Relaxed structures from a DFT study of these cases:
- an O vacancy with added N near the interface of HfO2/SiO2 on Si(001)
- an O vacancy near the interface of HfO2/SiO2 on Si(001)

They can include metastable forms and reference structures, such as a clean host or a free molecule. Learned potentials proposed many of the starting structures, and made any amorphous part.

A periodic cell (H4Hf33NO129Si122, charge -1), relaxed in r2SCAN:
289
Lattice="10.8885 0 0 0 10.8885 0 1.0762 -0.3654 37.9438" pbc="T T T"
O 2.86 2.731 0.113
O 8.324 8.113 0.165
Si 9.467 9.27 0.246
Si 4.04 3.856 0.272
Si 1.599 1.735 0.406
Si 2.01 7.051 0.361
Si 4.109 9.387 0.402
Si 7.207 6.974 0.481
Si 7.517 1.799 0.554
Si 9.188 3.58 0.589
Si 0.249 8.15 1.526
Si 2.833 0.052 1.599
Si 5.68 2.782 1.637
Si 8.491 0.021 1.698
Si 3.035 5.465 1.704
Si 5.64 8.198 1.729
Si 0.109 2.768 1.839
Si 8.315 5.388 1.78
Si 4.278 1.38 2.963
Si 9.792 6.797 2.984
Si 1.536 9.532 2.986
Si 7.041 9.576 3.034
Si 6.934 4.105 3.144
Si 1.568 4.161 3.058
Si 4.349 6.805 3.115
Si 9.791 1.296 3.18
Si 5.637 0.03 4.373
Si 2.936 2.741 4.365
Si 8.356 2.708 4.429
Si 0.222 5.493 4.429
Si 2.919 8.191 4.375
Si 8.412 8.17 4.357
Si 5.652 5.468 4.521
Si 0.263 10.838 4.482
Si 1.614 1.374 5.777
Si 6.988 1.366 5.774
Si 4.258 4.083 5.794
Si 9.74 4.094 5.765
Si 1.575 6.848 5.775
Si 7.065 6.839 5.791
Si 4.292 9.545 5.753
Si 9.741 9.501 5.788
Si 8.368 0 7.109
Si 0.221 2.73 7.123
Si 5.643 2.732 7.134
Si 2.917 5.474 7.13
Si 5.67 8.192 7.127
Si 2.958 0.021 7.151
Si 8.399 5.454 7.152
Si 0.212 8.161 7.159
Si 4.32 1.379 8.521
Si 9.724 1.365 8.473
Si 1.567 4.116 8.487
Si 7.006 4.09 8.492
Si 4.305 6.813 8.487
Si 9.747 6.81 8.533
Si 1.578 9.532 8.495
Si 7.032 9.546 8.499
Si 11.062 -0.02 9.827
Si 8.355 2.716 9.848
Si 2.961 2.787 9.836
Si 5.698 0.021 9.866
Si 11.099 5.442 9.881
Si 5.659 5.452 9.863
Si 2.962 8.185 9.853
Si 8.371 8.179 9.879
Si 1.566 1.381 11.075
Si 9.683 4.093 11.206
Si 1.591 6.822 11.204
Si 6.996 6.822 11.234
Si 4.366 9.531 11.211
Si 7.035 1.361 11.273
Si 4.325 4.107 11.272
Si 9.713 9.54 11.27
Si 2.972 0.087 12.408
Si 11.061 2.654 12.44
Si 2.973 5.527 12.596
Si 8.348 5.474 12.597
Si 11.114 8.162 12.574
Si 8.323 -0.037 12.692
Si 5.699 2.734 12.651
Si 5.691 8.182 12.657
Si 1.536 4.05 13.7
Si 1.669 9.6 13.746
Si 4.294 1.318 13.93
Si 9.777 1.323 13.938
Si 6.991 4.152 14.037
Si 9.726 6.848 13.957
Si 4.267 6.896 14.062
Si 7.036 9.471 14.176
Si 2.628 2.523 15.056
Si 10.938 5.194 15.057
Si 0.562 0.174 15.17
Si 8.716 2.997 15.17
Si 3.296 8.764 15.204
Si 5.106 10.393 15.226
Si 5.87 5.795 15.381
Si 8.231 7.833 15.533
O 1.572 1.39 15.589
O 9.86 4.082 15.673
N 7.066 6.764 15.918
H 0.856 5.796 16.145
O 3.029 3.326 16.413
O 8.149 2.237 16.509
H 5.352 -0.06 16.633
O 11.247 10.257 16.594
O 5.003 5.293 16.693
O 2.522 8.639 16.687
O 9.042 8.215 16.947
Si 1.329 9.35 17.543
Si 7.845 2.741 18.008
Si 2.569 3.383 17.954
O 6.437 3.532 17.984
O 10.046 5.947 17.987
O 1.045 3.973 18.088
Si 5.265 4.64 18.122
Si 9.83 7.545 18.184
O 11.291 8.245 18.282
O 9.201 3.507 18.512
O 2.662 1.894 18.56
Si 10.486 4.522 18.628
O 3.787 4.198 18.678
O 2.02 10.242 18.713
O 7.502 1.49 18.956
O 5.889 5.594 19.291
Si 2.074 0.754 19.512
O 9.035 7.762 19.629
O 11.448 1.25 19.877
O 6.663 10.086 19.98
Si 7.536 0.556 20.249
O 10.711 4.766 20.211
O 9.121 0.242 20.489
Si 6.36 5.194 20.784
O 2.932 0.606 20.876
Si 10.397 1.03 21.053
O 7.81 4.551 21.08
Si 9.195 7.997 21.219
Hf 5.992 8.797 21.281
O 5.273 4.156 21.442
O 6.356 6.66 21.51
O 7.058 1.236 21.632
O 10.341 8.969 21.634
O 3.242 5.768 21.666
Hf 9.705 4.472 21.802
O 10.035 2.42 21.892
O 4.143 8.243 21.905
O 7.838 8.561 22.039
O 9.32 6.586 22.081
O 2.827 3.159 22.173
Si 3.876 4.373 22.187
O 1.541 7.709 22.156
O 11.075 0.298 22.337
Si 3.004 7.193 22.373
O 5.409 10.269 22.565
Hf 3.128 1.047 22.78
O 11.275 4.818 23.142
Hf 0.691 9.248 23.133
Hf 7.568 6.63 23.312
O 2.588 9.967 23.291
Hf 6.569 0.859 23.512
O 4.888 1.96 23.572
O 1.585 1.829 23.75
O 3.832 4.605 23.85
O 6.457 5.006 23.824
Hf 10.429 1.556 23.944
O 8.846 4.869 23.95
O 8.401 1.989 23.998
O 3.334 7.209 24.05
O 5.872 7.611 24.048
Hf 4.441 9.194 24.109
Hf 1.834 3.843 24.168
Hf 10.416 6.043 24.717
O 11.449 7.841 24.665
O 10.624 10.619 24.73
O 8.711 7.455 24.776
O 6.212 10.156 24.884
Hf 7.497 3.612 25.007
Hf 5.03 5.927 24.983
O 3.708 0.349 25.063
O 10.985 3.082 25.259
O 6.57 1.679 25.534
O 1.365 5.492 25.461
Hf 4.53 2.206 25.708
O 2.707 3.024 25.901
O 5.58 4.017 25.939
Hf 2.147 7.326 26.003
O 3.707 8.78 26.02
O 6.686 6.282 26.329
O 3.747 6.028 26.507
O 8.596 9.775 26.514
O 9.776 6.003 26.597
Hf 6.815 -0.233 26.741
O 1.448 0.783 26.849
Hf 8.288 7.59 26.768
Hf 10.515 10.428 26.781
O 7.987 3.763 26.904
O 1.274 9.13 26.864
Hf 3.017 10.482 26.894
O 9.916 1.458 27.034
Hf 0.931 2.723 27.148
O 4.683 0.906 27.351
O 6.482 8.834 27.55
Hf 6.499 4.922 27.889
O 9.966 7.952 28.009
O 1.934 6.911 28.066
O 7.256 1.142 28.183
O 10.381 3.922 28.196
O 2.227 3.802 28.316
Hf 8.867 2.504 28.372
O 4.892 3.684 28.465
Hf 3.37 5.48 28.489
O 8.016 6.177 28.545
Hf 9.948 5.864 28.737
O 5.214 6.402 28.845
O 2.767 9.725 28.861
O 10.61 10.34 28.869
Hf 0.826 8.519 28.969
Hf 5.586 1.885 29.197
O 0.915 1.875 29.346
O 7.289 3.475 29.4
Hf 5.754 8.341 29.379
O 5.399 10.499 29.661
O 3.715 1.515 29.892
O 11.057 6.945 30.105
Hf 2.347 2.979 30.194
O 9.268 1.886 30.267
O 2.892 5.123 30.377
O 7.369 8.214 30.359
Hf 3.593 10.372 30.516
Hf 10.89 0.497 30.577
O 9.528 4.669 30.734
O 4.396 8.481 30.884
O 0.915 9.368 30.878
O 5.841 2.506 31.233
Hf 7.919 3.25 31.388
O 1.933 0.862 31.6
O 1.046 3.693 31.65
Si 7.701 8.41 31.928
Si 10.567 4.509 31.953
O 3.494 3.388 32.063
O 7.063 4.934 32.066
Hf 11.156 7.874 32.13
O 2.385 7.218 32.25
O 9.163 7.849 32.187
O 9.872 0.097 32.269
O 7.453 9.958 32.304
Si 4.822 2.603 32.507
Hf 2.504 5.19 32.455
O 7.799 1.711 32.619
O 11.226 5.821 32.614
O 6.494 7.595 32.747
O 3.197 9.842 32.694
Si 8.399 0.252 32.915
O 4.247 1.12 32.875
O 4.716 5.95 32.936
Si 2.733 0.479 32.988
Hf 4.046 7.958 32.95
O 9.749 3.598 33.057
Si 6.366 5.943 33.085
O 5.433 3.317 33.839
O 11.183 8.725 33.918
O 1.912 0.781 34.309
O 2.43 5.206 34.414
O 8.252 0.07 34.537
O 7.176 5.84 34.497
Si 9.972 3.443 34.72
O 3.404 7.624 34.806
O 11.498 2.887 35.055
O 8.774 2.515 35.242
O 9.246 7.47 35.224
O 3.476 2.543 35.312
O 9.628 4.919 35.269
Si 1.946 1.96 35.436
Si 5.104 2.8 35.369
Si 2.432 6.459 35.435
Si 10.743 8.144 35.352
O 6.188 1.569 35.51
Si 8.474 6.065 35.465
Si 7.801 1.245 35.553
O 11.81 6.983 35.712
O 5.434 3.809 36.605
O 10.8 9.228 36.588
O 1.856 1.271 36.898
O 2.861 5.893 36.896
O 8.153 0.785 37.048
O 7.855 5.999 36.963
H 5.833 9.593 37.133
H 10.745 3.632 37.199
O 4.106 7.885 37.861

A periodic cell (H4Hf33NO129Si122, net moment 1 μB), relaxed in r2SCAN:
289
Lattice="10.8885 0 0 0 10.8885 0 1.0762 -0.3654 37.9438" pbc="T T T"
O 2.861 2.733 0.131
O 8.324 8.117 0.183
Si 9.469 9.272 0.244
Si 4.041 3.859 0.269
Si 1.598 1.738 0.402
Si 2.011 7.05 0.356
Si 4.111 9.39 0.398
Si 7.519 1.802 0.548
Si 7.207 6.975 0.479
Si 9.19 3.583 0.586
Si 0.25 8.151 1.523
Si 2.833 0.054 1.595
Si 5.683 2.784 1.635
Si 8.492 0.024 1.696
Si 3.036 5.467 1.703
Si 5.64 8.2 1.726
Si 0.108 2.77 1.839
Si 8.316 5.388 1.78
Si 4.279 1.381 2.958
Si 9.793 6.798 2.979
Si 1.537 9.533 2.981
Si 7.042 9.578 3.028
Si 6.934 4.106 3.142
Si 1.569 4.163 3.054
Si 4.349 6.807 3.111
Si 9.79 1.298 3.178
Si 5.637 0.031 4.368
Si 2.936 2.741 4.36
Si 8.355 2.708 4.427
Si 0.222 5.494 4.425
Si 2.918 8.192 4.371
Si 8.412 8.171 4.352
Si 5.652 5.469 4.518
Si 0.264 10.839 4.477
Si 4.293 9.545 5.747
Si 1.613 1.375 5.771
Si 6.987 1.366 5.77
Si 4.258 4.084 5.788
Si 9.74 4.095 5.759
Si 1.575 6.848 5.77
Si 7.065 6.839 5.785
Si 9.742 9.501 5.781
Si 2.958 0.02 7.146
Si 8.368 -0.001 7.105
Si 0.22 2.731 7.119
Si 5.642 2.732 7.129
Si 2.917 5.473 7.125
Si 8.398 5.453 7.148
Si 5.67 8.193 7.122
Si 0.211 8.162 7.154
Si 4.318 1.38 8.514
Si 9.724 1.365 8.466
Si 1.566 4.114 8.481
Si 7.005 4.088 8.486
Si 4.305 6.811 8.479
Si 9.747 6.81 8.525
Si 1.577 9.534 8.487
Si 7.033 9.546 8.493
Si 11.064 -0.016 9.825
Si 8.353 2.714 9.846
Si 2.957 2.783 9.834
Si 2.961 8.184 9.846
Si 5.698 0.022 9.863
Si 5.656 5.449 9.858
Si 11.099 5.443 9.876
Si 8.373 8.178 9.874
Si 1.567 1.38 11.077
Si 9.687 4.089 11.197
Si 1.591 6.823 11.196
Si 6.996 6.817 11.222
Si 4.36 9.533 11.198
Si 7.032 1.361 11.273
Si 4.321 4.103 11.265
Si 9.713 9.543 11.259
Si 2.973 0.085 12.417
Si 11.061 2.654 12.447
Si 2.962 5.518 12.594
Si 8.344 5.47 12.599
Si 5.691 8.176 12.649
Si 11.121 8.172 12.568
Si 8.33 -0.035 12.691
Si 5.687 2.73 12.654
Si 1.533 4.048 13.708
Si 1.673 9.597 13.751
Si 4.294 1.314 13.938
Si 9.781 1.319 13.938
Si 9.748 6.835 13.93
Si 7.002 4.132 14.028
Si 4.247 6.908 14.038
Si 7.024 9.472 14.153
Si 2.627 2.524 15.076
Si 10.942 5.194 15.079
Si 0.563 0.172 15.186
Si 8.717 2.981 15.195
Si 3.292 8.765 15.225
Si 5.117 10.396 15.242
Si 5.843 5.78 15.371
Si 8.271 7.845 15.521
O 1.567 1.392 15.596
O 9.848 4.088 15.665
N 7.079 6.764 15.768
H 0.852 5.805 16.165
O 3.034 3.332 16.42
O 8.166 2.21 16.524
H 5.384 -0.061 16.644
O 11.241 10.245 16.594
O 5.007 5.354 16.713
O 2.518 8.642 16.696
O 9.028 8.184 16.954
Si 1.324 9.352 17.563
O 6.448 3.559 17.906
Si 7.84 2.743 18.02
Si 2.571 3.384 17.971
O 10.045 5.937 17.986
O 1.047 3.975 18.085
Si 5.274 4.651 18.131
Si 9.828 7.531 18.206
O 11.285 8.239 18.279
O 9.203 3.505 18.506
O 2.667 1.893 18.564
Si 10.488 4.517 18.649
O 3.797 4.202 18.673
O 2.014 10.253 18.715
O 7.449 1.522 18.977
O 5.913 5.586 19.294
Si 2.078 0.761 19.534
O 9.026 7.758 19.63
O 0.567 1.263 19.888
O 6.659 10.092 19.984
O 10.715 4.767 20.221
Si 7.528 0.563 20.26
O 9.123 0.266 20.448
Si 6.372 5.202 20.801
O 2.941 0.605 20.886
Si 10.39 1.04 21.056
O 7.82 4.55 21.075
Si 9.198 8.005 21.226
Hf 5.993 8.814 21.308
O 5.279 4.167 21.444
O 6.372 6.675 21.507
O 10.359 8.972 21.602
O 7.072 1.229 21.652
O 3.248 5.773 21.666
Hf 9.707 4.477 21.825
O 10.031 2.43 21.892
O 4.142 8.248 21.89
O 7.851 8.581 22.047
O 9.319 6.594 22.081
O 2.841 3.159 22.176
Si 3.883 4.38 22.196
O 1.544 7.711 22.156
O 11.047 0.297 22.341
Si 3.008 7.199 22.373
O 5.394 10.289 22.578
Hf 3.144 1.051 22.798
O 11.283 4.825 23.145
Hf 0.69 9.249 23.131
Hf 7.575 6.648 23.326
O 2.582 9.971 23.293
Hf 6.574 0.864 23.537
O 4.899 1.974 23.587
O 1.585 1.829 23.742
O 6.464 5.022 23.822
O 3.834 4.616 23.854
O 8.853 4.877 23.948
Hf 10.43 1.556 23.956
O 8.404 1.998 24.005
O 3.34 7.22 24.049
O 5.875 7.627 24.041
Hf 4.436 9.205 24.123
Hf 1.84 3.844 24.174
Hf 10.422 6.046 24.729
O 11.454 7.843 24.664
O 10.628 10.618 24.735
O 8.721 7.464 24.784
O 6.215 10.16 24.894
Hf 7.499 3.621 25.012
Hf 5.035 5.938 24.985
O 3.712 0.353 25.059
O 10.991 3.088 25.26
O 6.577 1.685 25.548
O 1.372 5.495 25.466
Hf 4.537 2.214 25.723
O 2.711 3.025 25.901
O 5.583 4.026 25.934
Hf 2.15 7.33 26.009
O 3.71 8.786 26.028
O 6.692 6.285 26.327
O 3.753 6.035 26.509
O 8.598 9.78 26.521
O 9.781 6.005 26.605
Hf 6.815 -0.233 26.756
O 1.45 0.787 26.85
Hf 8.292 7.597 26.779
Hf 10.516 10.432 26.788
O 7.99 3.769 26.907
O 1.275 9.132 26.868
Hf 3.016 10.486 26.902
O 9.918 1.464 27.035
Hf 0.932 2.727 27.154
O 4.686 0.902 27.354
O 6.488 8.829 27.557
Hf 6.503 4.926 27.891
O 9.968 7.955 28.017
O 1.936 6.913 28.069
O 7.26 1.143 28.192
O 10.384 3.925 28.202
O 2.233 3.802 28.319
Hf 8.87 2.507 28.376
O 4.897 3.678 28.454
Hf 3.372 5.482 28.49
O 8.018 6.182 28.548
Hf 9.949 5.866 28.745
O 5.216 6.399 28.848
O 2.767 9.729 28.864
O 10.613 10.344 28.873
Hf 0.829 8.523 28.973
Hf 5.591 1.888 29.202
O 0.917 1.877 29.348
O 7.291 3.479 29.403
Hf 5.758 8.339 29.386
O 5.402 10.496 29.661
O 3.72 1.516 29.897
O 11.061 6.948 30.111
Hf 2.35 2.98 30.198
O 9.271 1.89 30.272
O 2.898 5.123 30.379
O 7.373 8.213 30.366
Hf 3.596 10.372 30.518
Hf 10.892 0.5 30.582
O 9.53 4.674 30.739
O 4.397 8.481 30.888
O 0.918 9.372 30.882
O 5.845 2.508 31.237
Hf 7.921 3.253 31.391
O 1.936 0.867 31.604
O 1.049 3.698 31.652
Si 7.703 8.413 31.934
Si 10.57 4.513 31.956
O 3.496 3.39 32.068
O 7.065 4.936 32.072
Hf 11.157 7.876 32.131
O 9.165 7.854 32.198
O 9.874 0.1 32.273
O 2.387 7.221 32.255
O 7.453 9.961 32.307
Si 4.824 2.606 32.509
Hf 2.507 5.193 32.454
O 7.802 1.717 32.628
O 11.228 5.824 32.62
O 3.201 9.845 32.698
O 6.495 7.599 32.754
Si 8.401 0.255 32.916
O 4.251 1.124 32.885
O 4.717 5.952 32.941
Si 2.737 0.483 32.99
Hf 4.048 7.961 32.952
O 9.753 3.601 33.061
Si 6.367 5.946 33.087
O 5.435 3.321 33.843
O 11.19 8.726 33.924
O 1.916 0.784 34.312
O 2.428 5.205 34.417
O 8.255 0.071 34.54
O 7.177 5.842 34.502
Si 9.974 3.446 34.721
O 3.406 7.625 34.812
O 11.499 2.89 35.064
O 9.249 7.472 35.236
O 3.479 2.545 35.325
O 8.779 2.518 35.253
O 9.63 4.919 35.277
Si 1.947 1.964 35.435
Si 5.106 2.802 35.368
Si 2.433 6.46 35.433
Si 10.747 8.143 35.352
O 6.19 1.574 35.519
Si 8.477 6.066 35.464
Si 7.804 1.247 35.55
O 11.815 6.987 35.728
O 5.435 3.811 36.61
O 10.8 9.23 36.592
O 1.856 1.275 36.902
O 2.864 5.89 36.897
O 7.857 5.999 36.966
O 8.152 0.784 37.05
H 5.836 9.597 37.132
H 10.756 3.644 37.203
O 4.105 7.888 37.867

A periodic cell (H4Hf33NO129Si122, net moment 1 μB), relaxed in r2SCAN:
289
Lattice="10.8885 0 0 0 10.8885 0 1.0762 -0.3654 37.9438" pbc="T T T"
O 2.812 2.719 0.129
O 8.269 8.106 0.178
Si 9.421 9.252 0.249
Si 3.997 3.837 0.277
Si 1.551 1.719 0.4
Si 1.956 7.025 0.36
Si 4.047 9.372 0.392
Si 7.158 6.956 0.473
Si 7.47 1.781 0.552
Si 9.133 3.562 0.585
Si 0.191 8.121 1.526
Si 2.774 0.033 1.594
Si 5.628 2.756 1.639
Si 8.434 0 1.698
Si 2.981 5.443 1.705
Si 5.576 8.175 1.71
Si 10.939 2.744 1.831
Si 8.257 5.367 1.776
Si 4.215 1.356 2.957
Si 1.505 4.138 3.048
Si 9.729 6.773 2.979
Si 1.473 9.512 2.978
Si 6.971 9.551 3.018
Si 6.874 4.087 3.141
Si 4.288 6.791 3.107
Si 9.729 1.279 3.175
Si 8.333 8.141 4.34
Si 5.566 0 4.362
Si 2.865 2.714 4.353
Si 8.29 2.685 4.424
Si 0.153 5.462 4.42
Si 2.85 8.169 4.367
Si 5.585 5.451 4.511
Si 0.193 10.814 4.474
Si 4.218 9.522 5.747
Si 6.912 1.341 5.759
Si 1.54 1.351 5.77
Si 4.184 4.063 5.77
Si 9.672 4.067 5.761
Si 1.5 6.824 5.759
Si 6.996 6.814 5.789
Si 9.65 9.48 5.761
Si 2.875 -0.008 7.143
Si 8.289 -0.021 7.096
Si 5.558 2.706 7.107
Si 11.035 2.702 7.122
Si 2.844 5.447 7.106
Si 10.993 8.128 7.119
Si 5.6 8.175 7.12
Si 8.318 5.412 7.15
Si 1.453 9.5 8.444
Si 9.639 1.337 8.469
Si 4.235 1.368 8.501
Si 6.926 4.029 8.483
Si 1.498 4.095 8.473
Si 4.235 6.778 8.457
Si 9.656 6.782 8.518
Si 6.95 9.543 8.498
Si 10.965 -0.059 9.816
Si 2.879 2.762 9.832
Si 5.583 5.403 9.834
Si 2.834 8.143 9.761
Si 5.615 0.038 9.861
Si 8.258 2.654 9.868
Si 11.017 5.415 9.855
Si 8.28 8.156 9.862
Si 1.459 1.361 11.053
Si 4.173 9.548 11.067
Si 9.6 4.067 11.175
Si 1.521 6.787 11.169
Si 6.894 6.79 11.198
Si 4.266 4.071 11.267
Si 9.613 9.5 11.27
Si 6.952 1.309 11.362
Si 2.878 0.084 12.376
Si 10.921 2.588 12.419
Si 5.387 8.121 12.435
Si 11.088 8.167 12.528
Si 2.858 5.448 12.567
Si 8.308 5.485 12.565
Si 5.649 2.776 12.724
Si 8.184 10.673 12.787
Si 1.459 3.939 13.663
Si 1.563 9.634 13.739
Si 4.229 1.281 13.902
Si 9.636 1.268 13.943
Si 9.807 6.766 13.895
Si 4.069 6.903 13.993
Si 7.001 4.259 14.097
Si 6.631 9.157 14.099
Si 2.575 2.458 15.04
Si 10.961 5.124 15.056
N 6.94 7.657 15.101
Si 0.452 0.199 15.185
Si 8.682 2.988 15.207
Si 5.949 6.182 15.18
Si 3.144 8.772 15.208
Si 4.969 10.354 15.23
Si 8.581 7.99 15.501
O 1.493 1.384 15.644
O 9.834 4.078 15.683
H 0.872 5.759 16.127
O 3.107 3.303 16.325
H 5.317 -0.136 16.624
O 8.219 2.191 16.561
O 11.113 10.252 16.589
O 5.547 5.858 16.744
O 2.391 8.65 16.694
O 8.903 7.853 17.095
Si 1.25 9.432 17.566
O 6.67 3.764 17.831
Si 2.764 3.452 17.898
Si 7.958 2.8 18.038
Si 5.526 4.888 18.035
O 1.234 4.004 18.099
O 10.248 5.904 18.103
Si 9.877 7.454 18.329
O 4.012 4.389 18.391
O 11.221 8.351 18.351
O 9.379 3.462 18.518
O 2.892 2.018 18.627
O 1.995 10.404 18.628
Si 10.671 4.462 18.71
O 7.442 1.659 19.045
O 6.045 5.701 19.332
Si 2.184 0.869 19.512
O 9.051 7.674 19.729
O 0.699 1.426 19.906
O 6.785 10.129 19.995
Si 7.629 0.62 20.264
O 10.862 4.682 20.29
O 9.244 0.368 20.353
Si 6.457 5.244 20.83
O 3.03 0.603 20.859
Si 10.496 1.11 21.036
O 7.904 4.581 21.082
Si 9.25 8.006 21.304
Hf 6.078 8.849 21.311
O 5.342 4.203 21.424
O 6.452 6.699 21.567
O 10.402 9.004 21.613
O 7.21 1.219 21.695
O 3.304 5.788 21.662
O 10.086 2.45 21.929
Hf 9.778 4.494 21.861
O 4.23 8.256 21.89
O 1.619 7.749 22.125
O 7.909 8.602 22.108
O 2.918 3.167 22.154
Si 3.946 4.397 22.189
O 9.401 6.611 22.172
O 11.138 0.325 22.305
Si 3.076 7.221 22.365
O 5.466 10.302 22.581
Hf 3.211 1.067 22.777
Hf 0.762 9.273 23.122
O 11.346 4.845 23.17
O 2.656 9.989 23.281
Hf 7.62 6.66 23.385
Hf 6.646 0.867 23.562
O 4.964 1.974 23.587
O 1.656 1.845 23.735
O 3.89 4.623 23.848
O 6.516 5.02 23.834
Hf 10.495 1.566 23.949
O 8.469 2.005 24.041
O 8.907 4.881 23.987
O 3.393 7.233 24.043
O 5.925 7.632 24.091
Hf 4.495 9.217 24.133
Hf 1.901 3.855 24.187
O 11.522 7.855 24.647
Hf 10.474 6.066 24.744
O 10.687 10.623 24.718
O 8.78 7.485 24.822
O 6.271 10.164 24.904
Hf 7.552 3.625 25.034
Hf 5.08 5.935 24.999
O 3.768 0.356 25.068
O 11.051 3.085 25.26
O 1.422 5.504 25.481
O 6.627 1.686 25.566
Hf 4.585 2.212 25.729
O 2.766 3.034 25.908
O 5.628 4.025 25.944
Hf 2.2 7.34 26.013
O 3.756 8.795 26.032
O 6.746 6.277 26.334
O 3.798 6.043 26.515
O 8.646 9.789 26.536
O 9.838 6.013 26.622
Hf 6.863 -0.231 26.773
O 1.495 0.793 26.843
Hf 8.335 7.602 26.809
Hf 10.564 10.444 26.782
O 8.034 3.771 26.928
O 1.314 9.135 26.87
Hf 3.059 10.492 26.91
O 9.96 1.472 27.036
Hf 0.972 2.73 27.16
O 4.727 0.907 27.364
O 6.531 8.829 27.566
Hf 6.543 4.926 27.906
O 10.001 7.955 28.042
O 1.984 6.924 28.075
O 7.301 1.141 28.208
O 10.425 3.922 28.211
O 2.27 3.802 28.321
Hf 8.912 2.504 28.389
O 4.933 3.683 28.462
Hf 3.409 5.482 28.498
O 8.057 6.179 28.561
Hf 9.988 5.86 28.76
O 5.252 6.4 28.853
O 2.8 9.737 28.871
O 10.654 10.349 28.864
Hf 0.863 8.522 28.98
Hf 5.623 1.892 29.21
O 0.946 1.875 29.343
O 7.323 3.472 29.412
Hf 5.779 8.342 29.391
O 5.434 10.498 29.668
O 3.749 1.52 29.898
O 11.105 6.94 30.118
Hf 2.373 2.979 30.2
O 9.306 1.891 30.284
O 2.923 5.123 30.38
O 7.392 8.203 30.366
Hf 3.63 10.378 30.526
Hf 10.918 0.496 30.584
O 9.55 4.676 30.738
O 4.419 8.483 30.894
O 0.931 9.369 30.887
O 5.864 2.51 31.244
Hf 7.944 3.25 31.401
O 1.957 0.865 31.598
O 1.064 3.697 31.65
Si 7.719 8.4 31.936
Si 10.586 4.512 31.957
O 3.509 3.386 32.067
O 7.073 4.932 32.064
Hf 11.171 7.874 32.138
O 9.179 7.835 32.194
O 9.891 0.089 32.271
O 2.399 7.221 32.257
O 7.472 9.949 32.304
Si 4.837 2.604 32.511
Hf 2.522 5.192 32.455
O 7.817 1.704 32.622
O 11.242 5.821 32.625
O 3.214 9.842 32.701
O 6.506 7.59 32.753
Si 8.418 0.243 32.914
O 4.263 1.119 32.88
O 4.721 5.948 32.932
Si 2.748 0.48 32.99
Hf 4.057 7.958 32.962
O 9.757 3.597 33.054
Si 6.371 5.938 33.081
O 5.434 3.321 33.849
O 11.183 8.725 33.928
O 1.911 0.778 34.3
O 2.434 5.193 34.414
O 8.26 0.061 34.536
O 7.172 5.826 34.496
Si 9.968 3.437 34.718
O 3.409 7.608 34.816
O 11.492 2.883 35.056
O 8.77 2.509 35.242
O 9.24 7.459 35.23
O 3.47 2.529 35.319
O 9.624 4.91 35.272
Si 1.936 1.953 35.429
Si 5.096 2.79 35.37
Si 2.427 6.446 35.433
Si 10.736 8.133 35.353
Si 7.795 1.237 35.542
O 6.182 1.561 35.504
Si 8.468 6.052 35.461
O 11.808 6.978 35.714
O 5.413 3.789 36.621
O 10.775 9.21 36.6
O 1.828 1.258 36.889
O 2.834 5.863 36.897
O 8.129 0.772 37.043
O 7.833 5.978 36.954
H 5.766 9.58 37.123
H 10.694 3.614 37.198
O 4.035 7.875 37.867
